- C12H8AuN5O3 (C2): PBEsol (remark: doubtful) average electron effective mass 6.27 m_0
- ordered In0.375Ga0.5Al0.125N (Pm, #6): TASK average electron effective mass 0.17 m_0
- Ba2Lu4O9Sr (R32, #155), at 10 GPa: r²SCAN (remark: doubtful) average electron effective mass 0.60 m_0
- Br6Ni2Zn (P-31m, #162): r2SCAN+rVV10 (remark: doubtful) average electron effective mass 1.71 m_0
- AsNa2O4Tl (I-42m, #121): r²SCAN average electron effective mass 0.70 m_0
- low quartz (O2Si), shear strain of +4.5% between the [0001] and [11-20] directions: MVS (remark: doubtful: the differences between the cells may be largely numerical noise or rounding) average electron effective mass 0.52 m_0; vs observed: O2Si (amorphous): electron mass 0.5 m_e (film, tunnelling effective mass, thermally grown thin oxide, Fowler-Nordheim tunnelling)
- pyrochlore Ca2O7Ta2: PBEsol average electron effective mass 0.69 m_0
- C7H3IN4 (P21), at 4.5 GPa: optB86b-vdW (remark: doubtful) average electron effective mass 2.92 m_0
- La2LuMg3N3O3 (C2/m, #12): HISS (remark: doubtful) average electron effective mass 0.66 m_0
- Mg2CdZnO4 (P3m1), +1.2% biaxial strain in the (0001) plane: optPBE-vdW average electron effective mass 0.26 m_0
- rhombohedral Al4C3 (R-3m, #166), shear strain of +3.6% between the [1-100] and [11-20] directions: PBEsol (remark: doubtful) average electron effective mass 0.34 m_0
- MgBeMn2Te4 (Cm), +4.5% uniaxial strain along [010]: r²SCAN average electron effective mass 1.94 m_0
- wurtzite CdSe (P63mc, #186), shear strain of +6.75% between the [11-20] and [0001] directions: PBEsol average electron effective mass 0.05 m_0; vs observed: unstrained CdSe (P63mc): electron mass 0.13 m_e (at Γ)
- TlC4O2F2 (P-1), +1.5% uniaxial strain along [010]: r²SCAN average electron effective mass 1.20 m_0
- C4H4I2HgN2 (C2/c): LDA (remark: doubtful: it relaxed to a cell whose proportions differ from the given one's by over 8%) average electron effective mass 1.63 m_0
- C6H9N5Pd (P-1), at 8 GPa: rVV10 (remark: doubtful) average electron effective mass 3.79 m_0